First-principles data

We ran DFT-LDA on a (10-10)-oriented surface of WTiC2 in R-3m, No. 166 (thickness t = 3.5 Å) and found that its work function is 4.21 eV.